Within B2GP-PLYP-D3(BJ)//ωB97X-D3(BJ), gas-phase negative ion formation via e⁻ + ZrCl(OH)2 → Zr(OH)2⁻ + Cl (remark: not checked against measurements) is found to have a thermochemical threshold energy at 0 K of 4.91 eV.
Within ωB97M-V//ωB97X-D3(BJ), dissociative electron attachment to gas-phase ZrBr yielding Br⁻ and Zr (remark: not checked against measurements; a ground state's spin is unsure; an atom's spin-orbit lowering may be too small) is found to have a thermochemical threshold energy at 0 K of 0.67 eV.
the gas-phase dissociative ionization e⁻ + C6H6 → Ph⁺ + H + 2 e⁻ (parent molecule: benzene) was studied in ωB97M-V//ωB97X-D3(BJ), where its thermochemical threshold energy at 0 K equals 12.91 eV.
the gas-phase dissociative ionization e⁻ + ZnEt(OtBu) → ZnEt⁺ + OtBu + 2 e⁻ was studied in r²SCAN-D4//ωB97X-D3(BJ) (remark: not checked against measurements), where its thermochemical threshold energy at 0 K equals 10.71 eV.
Within B2GP-PLYP-D3(BJ)//ωB97X-D3(BJ), the gas-phase dissociative ionization e⁻ + AlO2 → AlO + O⁺ + 2 e⁻ (remark: not checked against measurements) is found to have a thermochemical threshold energy at 0 K of 17.55 eV.
Within B2GP-PLYP-D3(BJ)//ωB97X-D3(BJ), the gas-phase electron-impact dissociative ionization e + InCl(NH3) → In(NH3)⁺ + Cl + 2e (remark: not checked against measurements) is found to have a thermochemical threshold energy at 0 K of 9.43 eV.
gas-phase dissociative electron capture by [ZnF2]2 to give ZnF2 and the ZnF2⁻ anion was studied in PBE0-D3(BJ)//ωB97X-D3(BJ) (remark: not checked against measurements), where its thermochemical threshold energy at 0 K equals 0.29 eV.
the gas-phase dissociative electron attachment e⁻ + BMe2(OSiH3) → BMe(OSiH3)⁻ (rearranged) + CH3 was studied in ωB97M-V//ωB97X-D3(BJ) (remark: not checked against measurements), where its thermochemical threshold energy at 0 K equals 2.58 eV.
gas-phase dissociative electron capture by BCl2(NSi2H6) producing the rearrangement ion [BCl(NSi2H6)]⁻ and a free Cl atom was studied in B2GP-PLYP-D3(BJ)//ωB97X-D3(BJ) (remark: not checked against measurements), where its thermochemical threshold energy at 0 K equals 2.52 eV.
the gas-phase dissociative electron attachment e⁻ + SiMe3(OEt) → SiMe3⁻ + OEt was studied in CCSD(T)//ωB97X-D3(BJ) (remark: not checked against measurements; a structure keeps a stray imaginary mode), where its thermochemical threshold energy at 0 K equals 4.20 eV.
the gas-phase dissociative electron attachment e⁻ + SnH2(NMe3) → SnH(NMe3) + H⁻ was studied in B2GP-PLYP-D3(BJ)//ωB97X-D3(BJ) (remark: not checked against measurements), where its thermochemical threshold energy at 0 K equals 2.17 eV.
the gas-phase dissociative ionization e⁻ + CH2SiMe3 → CH3Si(CH2)CH3 + CH3⁺ + 2 e⁻ (parent molecule: trimethylsilylmethyl radical) was studied in PBE0-D3(BJ)//ωB97X-D3(BJ) (remark: not checked against measurements), where its thermochemical threshold energy at 0 K equals 12.35 eV.
Within CCSD(T)//ωB97X-D3(BJ), the gas-phase dissociative ionization e⁻ + Te(OH)(OEt) → Te(OEt) + OH⁺ + 2 e⁻ (remark: not checked against measurements) is found to have a thermochemical threshold energy at 0 K of 15.84 eV.
the gas-phase DEA reaction HfClBr3 + e⁻ → HfBr3 + Cl⁻ was studied in ωB97M-V//ωB97X-D3(BJ) (remark: not checked against measurements), where its thermochemical threshold energy at 0 K equals 1.62 eV.
the gas-phase dissociative ionization e⁻ + AsH2Et → AsHEt + H⁺ + 2 e⁻ was studied in B2GP-PLYP-D3(BJ)//ωB97X-D3(BJ) (remark: not checked against measurements), where its thermochemical threshold energy at 0 K equals 16.60 eV.
Within B2GP-PLYP-D3(BJ)//ωB97X-D3(BJ), the gas-phase ion-pair formation e⁻ + Se(OH)(OiPr) → Se(OH)⁻ + OiPr⁺ (rearranged) + e⁻ (remark: not checked against measurements) is found to have a thermochemical threshold energy at 0 K of 6.41 eV.
Within r²SCAN-D4//ωB97X-D3(BJ), the gas-phase ion-pair formation e⁻ + HfCpH3 → HfCpH2⁺ + H⁻ + e⁻ (remark: not checked against measurements) is found to have a thermochemical threshold energy at 0 K of 8.97 eV.
the gas-phase dissociative electron attachment e⁻ + GaMeCl → GaCl + CH3⁻ was studied in PBE0-D3(BJ)//ωB97X-D3(BJ) (remark: not checked against measurements), where its thermochemical threshold energy at 0 K equals 0.97 eV.
the gas-phase ion-pair formation e⁻ + SnMeBr → SnBr⁺ + CH3⁻ + e⁻ was studied in CCSD(T)//ωB97X-D3(BJ) (remark: not checked against measurements), where its thermochemical threshold energy at 0 K equals 9.38 eV.
the gas-phase ion-pair formation e⁻ + GeMeBr2 → GeMeBr⁺ + Br⁻ + e⁻ was studied in CCSD(T)//ωB97X-D3(BJ) (remark: not checked against measurements), where its thermochemical threshold energy at 0 K equals 7.45 eV.
Within B2GP-PLYP-D3(BJ)//ωB97X-D3(BJ), the gas-phase reaction e + H2CN → CH2 + N⁺ + 2e (parent molecule: methaniminyl radical) (remark: not checked against measurements) is found to have a thermochemical threshold energy at 0 K of 20.80 eV.
the gas-phase dissociative electron attachment e⁻ + HfCl4(thf) → HfCl3(thf)⁻ + Cl (thf: tetrahydrofuran) was studied in B2GP-PLYP-D3(BJ)//ωB97X-D3(BJ) (remark: not checked against measurements), where its thermochemical threshold energy at 0 K equals 4.50 eV.
Within B2GP-PLYP-D3(BJ)//ωB97X-D3(BJ), the gas-phase reaction e + RuBr3 → RuBr2 + Br⁺ + 2e (remark: not checked against measurements) is found to have a thermochemical threshold energy at 0 K of 13.77 eV.
the gas-phase ion-pair formation e⁻ + SiMe3(vinyl) → SiMe3⁺ + C2H3⁻ + e⁻ was studied in r²SCAN-D4//ωB97X-D3(BJ) (remark: not checked against measurements), where its thermochemical threshold energy at 0 K equals 9.78 eV.
the electron-induced dipolar dissociation of gaseous As(O)H into H⁻ and AsO⁺ was studied in B2GP-PLYP-D3(BJ)//ωB97X-D3(BJ) (remark: not checked against measurements), where its thermochemical threshold energy at 0 K equals 10.13 eV.
Within CCSD(T)//ωB97X-D3(BJ), the gas-phase ion-pair formation e⁻ + InH3(OMe2) → InH2(OMe2)⁺ + H⁻ + e⁻ (remark: not checked against measurements) is found to have a thermochemical threshold energy at 0 K of 7.97 eV.
Within PBE0-D3(BJ)//ωB97X-D3(BJ), the electron-induced dipolar dissociation of gaseous TaF5(CO) into F⁻ and TaF4(CO)⁺ (remark: not checked against measurements) is found to have a thermochemical threshold energy at 0 K of 9.85 eV.
the gas-phase dissociative ionization e⁻ + As(tBu)Cl2 → As(tBu)Cl + Cl⁺ + 2 e⁻ was studied in ωB97M-V//ωB97X-D3(BJ) (remark: not checked against measurements), where its thermochemical threshold energy at 0 K equals 16.35 eV.
Within ωB97M-V//ωB97X-D3(BJ), the gas-phase dissociative ionization e⁻ + YCl2(NEtMe) → YCl(NEtMe)⁺ (rearranged) + Cl + 2 e⁻ (remark: not checked against measurements) is found to have a thermochemical threshold energy at 0 K of 10.95 eV.
Within CCSD(T)//ωB97X-D3(BJ), the gas-phase dissociative ionization e⁻ + Se(SiH3)Cl → Se(SiH3) + Cl⁺ + 2 e⁻ (remark: not checked against measurements) is found to have a thermochemical threshold energy at 0 K of 15.40 eV.
the gas-phase ion-pair formation e⁻ + ZnMe(SiH3) → Zn(SiH3)⁺ + CH3⁻ + e⁻ was studied in ωB97M-V//ωB97X-D3(BJ) (remark: not checked against measurements), where its thermochemical threshold energy at 0 K equals 9.79 eV.
the gas-phase reaction e + SiFCl2I → SiFClI + Cl⁺ + 2e was studied in r²SCAN-D4//ωB97X-D3(BJ) (remark: not checked against measurements), where its thermochemical threshold energy at 0 K equals 17.56 eV.